Relaxed structures from a DFT study of these cases:
- an N vacancy with added F near the interface of pseudomorphic Al0.25Ga0.75N on GaN(0001)
- an N vacancy near the interface of pseudomorphic Al0.25Ga0.75N on GaN(0001)

They can include metastable forms and reference structures, such as a clean host or a free molecule. Learned potentials proposed many of the starting structures, and made any amorphous part.

A periodic cell (Al20FGa140N160, net moment 1 μB), relaxed in r2SCAN:
321
Lattice="12.7344 0 0 0 11.0283 0 0 0 25.7721" pbc="T T T"
N 0.014 1.843 0.734
N 3.193 1.839 0.673
N 6.377 1.839 0.705
N 9.559 1.839 0.668
N 1.601 4.595 0.717
N 4.786 4.593 0.71
N 7.962 4.595 0.718
N 11.157 4.598 0.726
N 0.01 7.353 0.674
N 3.192 7.354 0.713
N 6.375 7.353 0.663
N 9.557 7.354 0.715
N 1.602 10.108 0.719
N 4.782 10.107 0.712
N 7.968 10.111 0.706
N 11.149 10.103 0.729
Ga 1.609 0.921 1.347
Ga 4.781 0.921 1.335
Ga 7.972 0.923 1.335
Ga 11.145 0.922 1.34
Ga 3.193 3.671 1.34
Ga 6.374 3.673 1.348
Ga 9.558 3.671 1.337
Ga 1.596 6.437 1.341
Ga 4.789 6.436 1.335
Ga 7.959 6.437 1.339
Ga 11.155 6.441 1.344
Ga 0.01 9.183 1.347
Ga 6.376 9.185 1.334
Ga 0.011 3.68 1.361
Ga 3.192 9.189 1.351
Ga 9.554 9.19 1.353
N 1.599 0.918 3.299
N 4.778 0.919 3.291
N 7.964 0.919 3.291
N 11.144 0.92 3.296
N 0.004 3.677 3.308
N 3.188 3.674 3.294
N 6.37 3.674 3.299
N 9.554 3.673 3.293
N 1.594 6.434 3.295
N 4.781 6.433 3.29
N 7.96 6.434 3.293
N 11.147 6.436 3.297
N 0.005 9.187 3.299
N 3.188 9.189 3.301
N 6.371 9.187 3.29
N 9.552 9.19 3.302
Ga 0.003 1.836 3.932
Ga 3.189 1.837 3.934
Ga 6.371 1.836 3.929
Ga 9.553 1.837 3.933
Ga 1.597 4.595 3.933
Ga 4.779 4.595 3.929
Ga 7.963 4.594 3.928
Ga 11.144 4.596 3.932
Ga 3.188 7.35 3.929
Ga 0.004 7.351 3.937
Ga 6.37 7.352 3.931
Ga 9.553 7.351 3.932
Ga 1.596 10.108 3.934
Ga 4.78 10.109 3.928
Ga 7.96 10.11 3.93
Ga 11.146 10.109 3.931
N 3.183 1.836 5.886
N 6.366 1.836 5.883
N 9.549 1.836 5.886
N 12.733 1.836 5.886
N 1.591 4.594 5.886
N 4.774 4.593 5.883
N 7.958 4.593 5.882
N 11.141 4.594 5.886
N 3.182 7.35 5.883
N -0.001 7.35 5.888
N 6.366 7.351 5.884
N 9.55 7.35 5.885
N 1.59 10.107 5.886
N 4.775 10.108 5.883
N 7.957 10.108 5.884
N 11.141 10.108 5.885
Ga 1.589 0.917 6.521
Ga 4.774 0.917 6.519
Ga 7.957 0.917 6.52
Ga 11.14 0.917 6.521
Ga 3.182 3.675 6.52
Ga 6.366 3.674 6.519
Ga 9.549 3.674 6.52
Ga 12.732 3.674 6.521
Ga 1.591 6.431 6.521
Ga 4.773 6.431 6.518
Ga 7.957 6.43 6.518
Ga 11.14 6.431 6.522
Ga 3.182 9.188 6.519
Ga 6.366 9.189 6.519
Ga 9.549 9.189 6.521
Ga 12.732 9.189 6.521
N 1.583 0.916 8.473
N 4.769 0.916 8.472
N 7.953 0.916 8.474
N 11.135 0.917 8.474
N 3.176 3.674 8.472
N 6.362 3.673 8.475
N 9.546 3.673 8.474
N 12.728 3.673 8.477
N 1.585 6.431 8.474
N 4.768 6.43 8.47
N 7.954 6.429 8.47
N 11.137 6.429 8.475
N 3.176 9.187 8.473
N 6.361 9.187 8.472
N 9.545 9.188 8.476
N 12.727 9.188 8.474
Ga 3.175 1.836 9.105
Ga 6.36 1.834 9.109
Ga 9.544 1.835 9.11
Ga 12.726 1.834 9.112
Ga 1.586 4.594 9.11
Ga 4.767 4.593 9.106
Ga 7.955 4.593 9.109
Ga 11.135 4.593 9.113
Ga 3.177 7.348 9.109
Ga 6.361 7.347 9.104
Ga 9.544 7.347 9.108
Ga 12.728 7.35 9.109
Ga 1.584 10.107 9.11
Ga 4.769 10.106 9.105
Ga 7.951 10.107 9.11
Ga 11.138 10.109 9.111
N 3.167 1.835 11.056
N 6.354 1.831 11.064
N 9.539 1.835 11.062
N 12.719 1.832 11.067
N 1.583 4.594 11.064
N 4.761 4.593 11.059
N 7.955 4.592 11.063
N 11.13 4.592 11.069
N 3.172 7.346 11.063
N 6.358 7.343 11.054
N 9.541 7.343 11.061
N 12.724 7.351 11.061
N 1.578 10.108 11.065
N 4.764 10.104 11.057
N 7.946 10.105 11.065
N 11.136 10.111 11.065
Ga 1.578 0.917 11.703
Ga 4.756 0.913 11.692
Ga 7.948 0.916 11.702
Ga 11.126 0.918 11.71
Ga 3.171 3.671 11.699
Ga 6.356 3.677 11.684
Ga 9.54 3.67 11.709
Ga 12.725 3.672 11.693
Ga 1.579 6.431 11.703
Ga 4.765 6.429 11.699
Ga 7.948 6.429 11.702
Ga 11.135 6.431 11.703
Ga 3.171 9.186 11.691
Ga 6.351 9.179 11.691
Ga 9.545 9.183 11.684
Ga 12.723 9.187 11.705
N 4.714 0.927 13.646
N 6.353 3.682 13.625
N 12.724 3.671 13.638
N 6.341 9.138 13.644
N 3.165 9.186 13.637
N 9.548 9.178 13.626
N 1.598 0.934 13.662
N 7.968 0.928 13.664
N 11.088 0.937 13.674
N 3.167 3.636 13.656
N 9.539 3.634 13.671
N 1.547 6.449 13.662
N 4.789 6.445 13.656
N 7.917 6.443 13.661
N 11.164 6.449 13.661
N 12.718 9.156 13.665
Ga 6.329 1.841 14.245
Ga 7.941 10.078 14.238
Al 3.159 1.835 14.258
Al 9.525 1.834 14.278
Ga 12.713 1.838 14.286
Ga 1.579 4.593 14.278
Ga 4.758 4.591 14.272
Ga 7.946 4.588 14.284
Ga 11.137 4.595 14.276
Ga 3.171 7.349 14.278
Al 6.351 7.339 14.26
Ga 9.539 7.345 14.279
Al 12.724 7.354 14.266
Ga 1.577 10.107 14.28
Ga 4.759 10.101 14.272
Ga 11.125 10.107 14.284
N 3.147 1.838 16.148
N 9.501 1.831 16.196
N 6.307 1.881 16.182
N 12.701 1.876 16.246
N 1.55 4.58 16.235
N 4.785 4.572 16.224
N 7.92 4.564 16.243
N 11.179 4.585 16.225
N 6.351 7.326 16.151
N 3.171 7.385 16.233
N 9.541 7.376 16.236
N 12.729 7.363 16.159
N 7.971 10.03 16.171
N 1.606 10.093 16.236
N 4.728 10.081 16.228
N 11.091 10.098 16.247
Ga 7.883 0.87 16.719
Ga 1.572 0.923 16.837
Ga 4.727 0.915 16.828
Ga 3.168 3.664 16.837
Al 6.343 3.667 16.825
Al 12.729 3.682 16.841
Ga 1.575 6.44 16.841
Ga 4.764 6.423 16.838
Ga 7.94 6.425 16.845
Ga 11.148 6.445 16.835
Al 3.165 9.185 16.835
Ga 6.344 9.154 16.83
Al 9.531 9.18 16.828
Ga 12.719 9.192 16.847
Ga 11.101 0.928 16.855
Ga 9.561 3.687 16.85
N 7.377 0.492 18.515
N 0.024 3.691 18.738
N 6.329 3.667 18.71
N 3.151 9.177 18.727
N 9.542 9.183 18.727
N 1.586 0.937 18.795
N 4.595 0.905 18.777
N 11.096 0.965 18.822
N 3.166 3.631 18.797
N 9.699 3.806 18.785
N 4.779 6.422 18.796
N 7.922 6.433 18.803
N 1.551 6.463 18.8
N 11.207 6.527 18.79
N 6.29 9.049 18.787
N 12.718 9.189 18.805
Al 3.122 1.839 19.41
Ga 6.2 1.811 19.387
Ga 0.027 1.861 19.422
Ga 1.602 4.608 19.412
Ga 4.766 4.576 19.399
Ga 7.97 4.552 19.396
Ga 11.243 4.712 19.418
Al 6.341 7.288 19.407
Ga 9.55 7.347 19.405
Al 0.017 7.398 19.409
Ga 3.179 7.355 19.406
Ga 7.905 9.953 19.416
Ga 1.588 10.114 19.411
Ga 4.739 10.085 19.393
Ga 11.112 10.121 19.427
F 8.181 2.126 19.569
Al 9.866 2.114 19.588
N 3.186 1.84 21.3
N 6.375 7.343 21.298
N 0.018 7.366 21.299
N 0.034 1.885 21.381
N 6.34 1.854 21.362
N 9.695 1.868 21.435
N 1.576 4.584 21.372
N 4.817 4.572 21.362
N 7.947 4.559 21.364
N 11.214 4.609 21.381
N 3.193 7.389 21.366
N 9.559 7.394 21.366
N 1.635 10.096 21.371
N 4.745 10.082 21.357
N 8.006 10.097 21.353
N 11.125 10.095 21.383
Ga 8 0.954 21.934
Ga 1.62 0.924 21.987
Ga 4.766 0.911 21.981
Ga 11.214 0.905 22.05
Al 0.024 3.687 21.989
Ga 3.197 3.668 21.976
Al 6.375 3.66 21.959
Ga 9.588 3.715 22.028
Ga 1.597 6.441 21.976
Ga 4.788 6.43 21.972
Ga 7.961 6.427 21.966
Ga 11.168 6.462 21.985
Ga 0.016 9.187 21.981
Al 3.192 9.186 21.972
Ga 6.369 9.182 21.967
Al 9.562 9.195 21.977
N 1.642 0.939 23.941
N 4.747 0.934 23.936
N 8.013 0.946 23.907
N 3.195 3.635 23.932
N 0.014 3.677 23.88
N 6.38 3.674 23.858
N 1.567 6.454 23.933
N 4.82 6.452 23.928
N 7.934 6.453 23.925
N 11.19 6.464 23.939
N 0.014 9.15 23.937
N 3.193 9.189 23.866
N 6.378 9.152 23.922
N 9.563 9.193 23.868
N 11.145 0.928 23.985
N 9.569 3.656 23.965
Al 3.198 1.838 24.549
Ga 6.382 1.839 24.521
Al 9.569 1.84 24.539
Ga 1.604 4.595 24.539
Ga 4.793 4.59 24.53
Ga 7.959 4.597 24.541
Al 0.014 7.355 24.549
Ga 3.195 7.356 24.533
Al 6.378 7.353 24.536
Ga 9.557 7.359 24.535
Ga 1.609 10.107 24.54
Ga 4.781 10.104 24.533
Ga 7.973 10.116 24.523
Ga 0.026 1.848 24.561
Ga 11.168 4.605 24.552
Ga 11.153 10.096 24.555

A periodic cell (Al20FGa140N160, net moment 1 μB), relaxed in r2SCAN:
321
Lattice="12.7344 0 0 0 11.0283 0 0 0 25.7721" pbc="T T T"
N 0.008 1.833 0.728
N 3.187 1.83 0.669
N 6.368 1.833 0.719
N 9.554 1.828 0.667
N 1.593 4.585 0.714
N 4.78 4.585 0.711
N 7.961 4.584 0.706
N 11.145 4.583 0.708
N 0.002 7.341 0.67
N 3.185 7.346 0.714
N 6.367 7.343 0.672
N 9.554 7.343 0.717
N 1.596 10.1 0.718
N 4.775 10.102 0.716
N 7.963 10.094 0.726
N 11.144 10.092 0.732
Ga 1.603 0.913 1.345
Ga 4.772 0.915 1.342
Ga 7.967 0.913 1.337
Ga 11.14 0.913 1.339
Ga 3.186 3.662 1.338
Ga 6.37 3.67 1.349
Ga 9.552 3.66 1.336
Ga 1.589 6.427 1.339
Ga 4.781 6.427 1.339
Ga 7.955 6.425 1.336
Ga 11.149 6.424 1.338
Ga 0.005 9.172 1.345
Ga 6.366 9.174 1.343
Ga 0.002 3.671 1.353
Ga 3.186 9.182 1.352
Ga 9.552 9.176 1.361
N 1.596 0.915 3.298
N 4.774 0.916 3.296
N 7.962 0.915 3.293
N 11.142 0.915 3.295
N 0 3.673 3.302
N 3.184 3.669 3.293
N 6.368 3.672 3.3
N 9.551 3.669 3.292
N 1.591 6.429 3.293
N 4.777 6.429 3.293
N 7.958 6.429 3.292
N 11.145 6.428 3.293
N 0.002 9.182 3.298
N 3.185 9.186 3.302
N 6.367 9.183 3.297
N 9.551 9.184 3.308
Ga 0.001 1.833 3.93
Ga 3.185 1.835 3.935
Ga 6.369 1.833 3.929
Ga 9.552 1.834 3.933
Ga 1.594 4.591 3.93
Ga 4.776 4.591 3.929
Ga 7.961 4.591 3.929
Ga 11.142 4.591 3.931
Ga 0.001 7.346 3.935
Ga 3.184 7.347 3.93
Ga 6.368 7.347 3.933
Ga 9.551 7.345 3.932
Ga 1.593 10.105 3.933
Ga 4.776 10.106 3.932
Ga 7.958 10.106 3.931
Ga 11.145 10.105 3.931
N -0.001 1.838 5.885
N 3.183 1.838 5.887
N 6.367 1.838 5.884
N 9.55 1.838 5.886
N 1.591 4.595 5.884
N 4.775 4.595 5.883
N 7.959 4.595 5.884
N 11.141 4.595 5.885
N -0.001 7.352 5.887
N 3.183 7.352 5.884
N 6.367 7.352 5.886
N 9.55 7.351 5.886
N 1.591 10.11 5.886
N 4.775 10.11 5.886
N 7.958 10.11 5.885
N 11.143 10.11 5.885
Ga 1.591 0.919 6.521
Ga 4.775 0.92 6.521
Ga 7.958 0.92 6.521
Ga 11.142 0.92 6.521
Ga -0.001 3.676 6.52
Ga 3.183 3.677 6.52
Ga 6.366 3.676 6.52
Ga 9.55 3.676 6.521
Ga 1.592 6.434 6.519
Ga 4.774 6.433 6.519
Ga 7.958 6.433 6.52
Ga 11.142 6.433 6.521
Ga -0.001 9.192 6.521
Ga 3.183 9.191 6.521
Ga 6.366 9.192 6.52
Ga 9.55 9.191 6.519
N 1.589 0.924 8.474
N 4.773 0.924 8.474
N 7.957 0.924 8.474
N 11.139 0.924 8.474
N 3.181 3.68 8.472
N 6.365 3.68 8.475
N 9.548 3.681 8.474
N 12.732 3.68 8.476
N 1.59 6.438 8.472
N 4.772 6.438 8.471
N 7.956 6.438 8.472
N 11.141 6.438 8.473
N 3.181 9.196 8.476
N 6.365 9.197 8.473
N 9.549 9.197 8.475
N 12.732 9.197 8.474
Ga 3.181 1.843 9.109
Ga 6.365 1.84 9.11
Ga 9.548 1.843 9.11
Ga 12.731 1.84 9.11
Ga 1.591 4.601 9.107
Ga 4.771 4.601 9.107
Ga 7.957 4.601 9.109
Ga 11.139 4.601 9.11
Ga -0.001 7.359 9.106
Ga 3.181 7.357 9.109
Ga 6.363 7.358 9.104
Ga 9.548 7.358 9.105
Ga 1.588 10.116 9.112
Ga 4.773 10.116 9.11
Ga 7.955 10.116 9.111
Ga 11.141 10.117 9.112
N 3.179 1.847 11.061
N 6.364 1.841 11.064
N 9.546 1.847 11.062
N 12.729 1.841 11.065
N 1.592 4.607 11.06
N 4.767 4.605 11.06
N 7.957 4.606 11.064
N 11.138 4.606 11.065
N 0 7.366 11.056
N 3.179 7.36 11.063
N 6.361 7.363 11.054
N 9.547 7.363 11.057
N 1.586 10.121 11.066
N 4.772 10.121 11.064
N 7.953 10.121 11.067
N 11.141 10.123 11.067
Ga 1.589 0.93 11.706
Ga 4.769 0.93 11.705
Ga 7.957 0.93 11.709
Ga 11.135 0.931 11.71
Ga 0.001 3.683 11.683
Ga 3.179 3.683 11.702
Ga 6.359 3.683 11.684
Ga 9.546 3.684 11.702
Ga 1.587 6.444 11.701
Ga 4.771 6.443 11.698
Ga 7.953 6.449 11.691
Ga 11.141 6.45 11.691
Ga 3.179 9.2 11.693
Ga 6.361 9.199 11.7
Ga 9.548 9.201 11.691
Ga 12.73 9.201 11.704
N 0.006 3.682 13.625
N 6.353 3.683 13.626
N 7.921 6.477 13.645
N 11.173 6.478 13.644
N 3.177 9.204 13.639
N 9.549 9.204 13.637
N 7.987 0.95 13.671
N 1.615 0.951 13.666
N 4.738 0.951 13.665
N 11.1 0.955 13.675
N 3.177 3.651 13.659
N 9.546 3.659 13.664
N 1.557 6.464 13.659
N 4.798 6.463 13.655
N 6.357 9.17 13.656
N 12.729 9.175 13.664
Ga 7.935 4.622 14.246
Ga 11.159 4.622 14.238
Al 3.178 1.851 14.269
Ga 6.362 1.85 14.284
Al 9.54 1.858 14.278
Ga 12.727 1.852 14.284
Ga 1.589 4.608 14.276
Ga 4.767 4.607 14.273
Al -0.001 7.372 14.26
Ga 3.179 7.366 14.278
Al 6.356 7.368 14.255
Ga 9.547 7.365 14.272
Ga 1.588 10.125 14.282
Ga 4.767 10.124 14.28
Ga 7.953 10.114 14.274
Ga 11.135 10.124 14.285
N 6.346 7.369 16.143
N 3.175 1.851 16.163
N 6.366 1.883 16.244
N 9.532 1.878 16.196
N 12.72 1.887 16.247
N 1.56 4.592 16.233
N 4.792 4.59 16.225
N 7.888 4.616 16.184
N 11.214 4.619 16.172
N 0.007 7.381 16.152
N 3.178 7.405 16.234
N 9.55 7.397 16.228
N 1.619 10.113 16.238
N 4.733 10.11 16.234
N 7.983 10.082 16.223
N 11.102 10.113 16.247
Ga 9.553 3.759 16.72
Ga 1.59 0.94 16.848
Ga 4.762 0.938 16.848
Ga 7.951 0.903 16.85
Ga 3.179 3.682 16.839
Al 6.357 3.696 16.826
Al 12.733 3.695 16.827
Ga 4.771 6.446 16.836
Ga 1.583 6.452 16.837
Ga 7.934 6.467 16.829
Ga 11.159 6.462 16.831
Ga 0 9.204 16.838
Al 3.176 9.206 16.839
Ga 6.347 9.189 16.834
Al 9.545 9.195 16.838
Ga 11.118 0.946 16.856
N 9.627 4.381 18.518
N 0.007 3.683 18.726
N 6.346 3.708 18.711
N 3.171 9.204 18.732
N 9.556 9.184 18.734
N 7.917 0.734 18.783
N 11.089 0.93 18.823
N 1.61 0.959 18.808
N 4.734 0.958 18.803
N 3.173 3.642 18.796
N 4.779 6.447 18.795
N 1.563 6.459 18.797
N 7.869 6.584 18.78
N 11.227 6.552 18.788
N 6.29 9.132 18.788
N 0.024 9.179 18.797
Al 3.179 1.85 19.406
Ga 6.397 1.847 19.396
Ga 12.718 1.857 19.427
Ga 1.597 4.598 19.406
Ga 4.765 4.59 19.398
Ga 7.89 4.741 19.39
Ga 11.251 4.704 19.418
Al 0.038 7.392 19.41
Ga 3.178 7.37 19.407
Al 6.305 7.371 19.412
Ga 9.554 7.36 19.399
Ga 7.903 9.971 19.413
Ga 1.604 10.131 19.414
Ga 4.749 10.131 19.409
Ga 11.157 10.063 19.418
Al 9.472 1.423 19.586
F 8.614 2.877 19.582
N 3.19 1.834 21.297
N 0.009 7.335 21.3
N 6.352 7.344 21.302
N 9.601 1.692 21.434
N 0.008 1.858 21.382
N 6.389 1.865 21.364
N 1.558 4.565 21.366
N 4.807 4.566 21.362
N 7.925 4.607 21.365
N 11.175 4.551 21.355
N 3.182 7.385 21.368
N 9.555 7.374 21.363
N 7.984 10.042 21.377
N 1.629 10.085 21.373
N 4.74 10.09 21.37
N 11.127 10.05 21.377
Ga 9.537 3.617 21.934
Ga 1.614 0.916 21.979
Ga 4.779 0.924 21.968
Ga 7.944 0.867 22.026
Ga 11.196 0.859 22.047
Al 0.003 3.658 21.979
Ga 3.187 3.661 21.973
Al 6.378 3.675 21.96
Ga 1.591 6.423 21.975
Ga 4.776 6.423 21.975
Ga 7.949 6.442 21.984
Ga 11.147 6.422 21.973
Ga 0.017 9.158 21.985
Al 3.187 9.185 21.976
Ga 6.351 9.164 21.987
Al 9.556 9.166 21.983
N 1.636 0.928 23.935
N 4.745 0.931 23.928
N 3.186 3.626 23.929
N 9.552 3.614 23.908
N 0.003 3.661 23.869
N 6.371 3.664 23.859
N 1.561 6.44 23.93
N 4.81 6.441 23.931
N 7.925 6.449 23.939
N 11.18 6.437 23.928
N 0.008 9.132 23.938
N 6.364 9.136 23.94
N 3.187 9.18 23.869
N 9.557 9.177 23.876
N 7.986 0.913 23.964
N 11.136 0.909 23.983
Al 3.191 1.829 24.543
Ga 6.365 1.836 24.541
Al 9.558 1.818 24.538
Ga 1.591 4.582 24.534
Ga 4.784 4.581 24.53
Ga 7.962 4.579 24.521
Ga 11.143 4.574 24.525
Al 0.005 7.334 24.544
Ga 3.186 7.346 24.535
Al 6.365 7.339 24.548
Ga 9.554 7.342 24.539
Ga 1.601 10.096 24.539
Ga 4.772 10.101 24.537
Ga 0.018 1.832 24.554
Ga 7.963 10.082 24.551
Ga 11.148 10.079 24.559

A periodic cell (Al20FGa140N160, net moment 1 μB), relaxed in r2SCAN:
321
Lattice="12.7344 0 0 0 11.0283 0 0 0 25.7721" pbc="T T T"
N 3.181 1.837 0.676
N 6.365 1.839 0.716
N 9.549 1.838 0.67
N 12.732 1.839 0.719
N 1.588 4.595 0.723
N 4.775 4.594 0.719
N 7.955 4.594 0.716
N 11.143 4.594 0.718
N -0.001 7.353 0.675
N 3.181 7.355 0.721
N 6.366 7.352 0.677
N 9.549 7.354 0.721
N 1.591 10.108 0.718
N 4.771 10.108 0.72
N 7.959 10.108 0.716
N 11.139 10.108 0.718
Ga 1.595 0.921 1.341
Ga 4.769 0.922 1.339
Ga 7.963 0.922 1.336
Ga 11.135 0.922 1.339
Ga 3.182 3.67 1.34
Ga 6.366 3.675 1.349
Ga 9.549 3.67 1.337
Ga 1.585 6.437 1.343
Ga 4.778 6.435 1.34
Ga 7.953 6.434 1.34
Ga 11.147 6.436 1.339
Ga 6.366 9.184 1.339
Ga 12.733 9.185 1.34
Ga 12.732 3.676 1.351
Ga 3.182 9.191 1.353
Ga 9.549 9.19 1.35
N 1.592 0.918 3.297
N 4.773 0.919 3.296
N 7.96 0.919 3.294
N 11.14 0.919 3.295
N -0.001 3.675 3.304
N 3.182 3.672 3.297
N 6.366 3.675 3.302
N 9.55 3.673 3.294
N 1.589 6.433 3.298
N 4.776 6.433 3.297
N 7.956 6.432 3.296
N 11.144 6.433 3.296
N -0.001 9.187 3.296
N 3.182 9.189 3.305
N 6.366 9.187 3.296
N 9.55 9.189 3.303
Ga 3.183 1.836 3.935
Ga 6.366 1.835 3.93
Ga 9.55 1.836 3.933
Ga 12.733 1.836 3.931
Ga 1.592 4.594 3.932
Ga 4.774 4.594 3.931
Ga 7.959 4.593 3.93
Ga 11.141 4.594 3.931
Ga 3.183 7.35 3.933
Ga 9.55 7.349 3.93
Ga -0.001 7.351 3.936
Ga 6.366 7.35 3.934
Ga 1.59 10.108 3.933
Ga 4.775 10.108 3.932
Ga 7.957 10.108 3.93
Ga 11.143 10.108 3.931
N 0.001 1.836 5.886
N 3.184 1.836 5.888
N 6.368 1.835 5.885
N 9.552 1.836 5.886
N 1.593 4.594 5.886
N 4.776 4.593 5.885
N 7.96 4.593 5.885
N 11.143 4.593 5.885
N 3.184 7.349 5.887
N 6.368 7.35 5.887
N 9.552 7.35 5.885
N 0.001 7.35 5.888
N 1.592 10.107 5.886
N 4.776 10.107 5.886
N 7.959 10.107 5.884
N 11.144 10.107 5.885
Ga 1.593 0.916 6.523
Ga 4.777 0.916 6.522
Ga 7.96 0.916 6.521
Ga 11.145 0.916 6.522
Ga 0.002 3.674 6.523
Ga 3.185 3.675 6.523
Ga 6.368 3.674 6.522
Ga 9.553 3.674 6.521
Ga 1.594 6.43 6.525
Ga 4.776 6.43 6.523
Ga 7.961 6.431 6.522
Ga 11.144 6.431 6.522
Ga 0.002 9.188 6.524
Ga 3.184 9.187 6.524
Ga 6.368 9.188 6.521
Ga 9.552 9.188 6.521
N 1.593 0.914 8.474
N 4.775 0.915 8.474
N 7.96 0.915 8.472
N 11.145 0.915 8.473
N 0.003 3.674 8.476
N 3.185 3.674 8.474
N 6.368 3.673 8.475
N 9.553 3.674 8.473
N 1.594 6.429 8.477
N 4.775 6.43 8.474
N 7.96 6.432 8.474
N 11.145 6.431 8.474
N 0.002 9.186 8.475
N 3.183 9.185 8.478
N 6.368 9.187 8.472
N 9.552 9.188 8.474
Ga 0.003 1.834 9.113
Ga 3.183 1.836 9.111
Ga 6.368 1.833 9.112
Ga 9.552 1.834 9.109
Ga 1.595 4.592 9.119
Ga 4.775 4.592 9.115
Ga 7.962 4.593 9.112
Ga 11.145 4.593 9.114
Ga 0.002 7.348 9.116
Ga 3.185 7.346 9.119
Ga 6.366 7.349 9.111
Ga 9.554 7.349 9.112
Ga 1.592 10.106 9.117
Ga 4.777 10.104 9.112
Ga 7.959 10.105 9.112
Ga 11.145 10.105 9.113
N 0.005 1.834 11.063
N 3.181 1.838 11.058
N 6.367 1.83 11.061
N 9.555 1.834 11.055
N 1.599 4.593 11.071
N 4.775 4.593 11.065
N 7.965 4.596 11.061
N 11.147 4.595 11.065
N 0.005 7.348 11.065
N 3.187 7.343 11.071
N 9.558 7.349 11.061
N 6.365 7.351 11.058
N 1.592 10.106 11.069
N 4.777 10.102 11.062
N 7.958 10.104 11.062
N 11.149 10.104 11.062
Ga 1.596 0.916 11.712
Ga 4.769 0.912 11.699
Ga 7.964 0.915 11.703
Ga 11.149 0.914 11.7
Ga 0.005 3.672 11.702
Ga 3.19 3.671 11.717
Ga 6.371 3.672 11.693
Ga 9.557 3.671 11.703
Ga 1.594 6.429 11.717
Ga 4.781 6.427 11.718
Ga 7.961 6.439 11.699
Ga 11.148 6.431 11.712
Ga 0.003 9.184 11.713
Ga 3.186 9.183 11.703
Ga 6.369 9.186 11.711
Ga 9.555 9.188 11.699
N 4.725 0.921 13.641
N 11.127 0.927 13.645
N 0.006 3.673 13.645
N 6.374 3.671 13.628
N 7.931 6.473 13.643
N 3.181 9.179 13.646
N 9.554 9.193 13.641
N 1.622 0.931 13.666
N 7.992 0.931 13.651
N 3.192 3.636 13.673
N 9.557 3.639 13.651
N 1.564 6.444 13.672
N 4.811 6.441 13.674
N 11.176 6.449 13.667
N 0.002 9.148 13.669
N 6.365 9.155 13.665
Ga 0.001 1.834 14.289
Al 3.182 1.832 14.276
Ga 6.35 1.821 14.261
Al 9.564 1.828 14.256
Ga 1.599 4.588 14.296
Ga 4.795 4.58 14.311
Ga 7.964 4.612 14.261
Ga 11.144 4.59 14.291
Al 0.003 7.346 14.28
Ga 3.188 7.341 14.296
Al 6.368 7.353 14.277
Ga 9.553 7.355 14.289
Ga 1.593 10.103 14.291
Ga 4.771 10.104 14.289
Ga 7.96 10.11 14.29
Ga 11.146 10.108 14.289
N 9.61 1.804 16.116
N 3.165 1.834 16.168
N 6.283 1.806 16.168
N 0.011 1.873 16.243
N 1.575 4.572 16.249
N 11.194 4.583 16.241
N 7.945 4.682 16.168
N 0.009 7.348 16.172
N 3.187 7.372 16.25
N 6.358 7.365 16.169
N 9.569 7.404 16.241
N 1.623 10.086 16.245
N 4.729 10.07 16.242
N 7.99 10.076 16.241
N 11.123 10.084 16.244
N 4.84 4.555 16.262
Ga 4.745 0.903 16.839
Ga 7.961 0.924 16.847
Ga 11.148 0.918 16.841
Ga 9.552 3.672 16.849
Ga 7.96 6.467 16.84
Al 3.18 9.175 16.849
Ga 1.596 0.919 16.854
Al 6.447 3.628 16.891
Al 0.01 3.675 16.851
Ga 3.208 3.664 16.859
Ga 1.591 6.428 16.857
Ga 4.794 6.415 16.859
Ga 11.154 6.435 16.854
Ga 0.004 9.177 16.853
Ga 6.363 9.186 16.855
Al 9.557 9.195 16.851
F 7.909 2.787 17.569
N 0.009 3.681 18.743
N 3.174 9.197 18.742
N 9.553 9.176 18.744
N 1.618 0.942 18.812
N 4.733 0.936 18.806
N 11.106 0.94 18.805
N 3.162 3.64 18.818
N 6.265 3.733 18.836
N 1.555 6.457 18.815
N 4.786 6.465 18.818
N 7.923 6.455 18.807
N 11.188 6.467 18.812
N 6.353 9.136 18.814
N 12.733 9.161 18.811
N 7.984 0.847 18.869
N 9.626 3.688 18.87
Al 3.179 1.842 19.415
Ga 6.363 1.849 19.42
Al 9.537 1.844 19.407
Ga 12.725 1.85 19.413
Ga 1.58 4.595 19.419
Ga 7.946 4.585 19.42
Ga 11.18 4.616 19.443
Al 6.356 7.341 19.416
Ga 9.552 7.347 19.415
Al 0.001 7.364 19.417
Ga 3.174 7.371 19.418
Ga 1.592 10.114 19.415
Ga 4.767 10.108 19.413
Ga 7.957 10.062 19.441
Ga 11.128 10.11 19.413
Ga 4.726 4.619 19.459
N 3.179 1.841 21.309
N 9.546 1.84 21.308
N 6.36 7.348 21.31
N -0.001 7.359 21.308
N 6.359 1.874 21.388
N 12.729 1.881 21.376
N 1.553 4.581 21.381
N 4.781 4.59 21.416
N 7.922 4.58 21.388
N 11.188 4.589 21.403
N 3.176 7.398 21.38
N 9.55 7.387 21.378
N 1.62 10.096 21.376
N 4.738 10.091 21.376
N 7.986 10.071 21.401
N 11.104 10.092 21.375
Ga 1.593 0.927 21.976
Ga 4.764 0.923 21.979
Ga 7.961 0.917 21.969
Ga 11.13 0.925 21.974
Al 0.001 3.678 21.989
Ga 3.171 3.669 21.993
Al 6.356 3.681 21.974
Ga 9.552 3.673 21.97
Ga 1.581 6.44 21.98
Ga 4.771 6.446 21.992
Ga 7.949 6.437 21.98
Ga 11.15 6.444 21.987
Al 3.178 9.195 21.979
Ga 6.358 9.177 21.985
Al 9.551 9.184 21.985
Ga 12.731 9.189 21.977
N 1.622 0.94 23.936
N 4.734 0.939 23.939
N 7.99 0.938 23.935
N 11.105 0.939 23.935
N 3.175 3.634 23.949
N 9.549 3.637 23.935
N -0.001 3.675 23.882
N 6.362 3.677 23.874
N 1.553 6.455 23.94
N 4.805 6.459 23.948
N 7.921 6.456 23.94
N 11.175 6.457 23.945
N 6.36 9.149 23.943
N 3.179 9.192 23.874
N 9.551 9.189 23.879
N 12.732 9.152 23.936
Al 3.179 1.837 24.549
Ga 6.364 1.842 24.53
Al 9.547 1.839 24.54
Ga 12.731 1.841 24.537
Ga 1.584 4.595 24.542
Ga 4.775 4.593 24.535
Ga 7.952 4.592 24.531
Ga 11.143 4.593 24.534
Ga 3.178 7.36 24.54
Ga 9.547 7.356 24.54
Al 12.732 7.355 24.548
Ga 1.591 10.109 24.535
Ga 4.767 10.108 24.538
Ga 7.959 10.107 24.532
Ga 11.137 10.108 24.536
Al 6.364 7.353 24.55
